First-principles data

[r2SCAN] intermetallic BaHg₂ (space group Imma, No. 74): atomic volume = 32 Å3/atom
[HSE06] AuSbAs (space group P3m1, No. 156): bulk modulus B_0 = 87 GPa